Simulation summary

Q: What does DFT (PBEsol) give for La2CuZnSi2 (space group P-6m2) (remark: without LO-TO splitting)?
A: The highest-frequency Γ mode without LO–TO splitting is 331 cm⁻¹.

Task: estimate the rVV10 result for IrNiSe4 (space group C2/m) (remark: without LO-TO splitting).
Answer: highest-frequency Γ mode without LO–TO splitting 237 cm⁻¹